compound, system, theory, remark, result
BaTiO3 perovskite with 2 Na on Ba sites and 1 oxygen vacancy per 8 f.u., "min-energy config. found, stress = 0, SG Pm", r2SCAN+rVV10, not checked against measurements, effective co-ordination number of sodium 10.0; maximum Na displacement from the ideal position 0.25 Å; avg. bond distance for Ti 1.923 Å; shortest Ti bond length 1.798 Å; effective co-ordination number of titanium 4.9; maximum Ti displacement from the ideal position 0.34 Å
Na-doped tetragonal (P42/nmc) Hf0.5Zr0.5O2 with Na on 6.25% of cation sites and compensating vacancies on 4.69% of O sites, "0 GPa, Hf15Zr15Na2O61 quasirandom supercell, single configuration", r2SCAN+rVV10, "the tetragonal cell is distorted, and is tetragonal only on average", ECN(Na) 5.9; mean bond length of sodium atoms 2.372 Å; ECN(Hf) 6.5; mean bond length of hafnium atoms 2.125 Å; ECN(Zr) 6.8; mean bond length of zirconium atoms 2.154 Å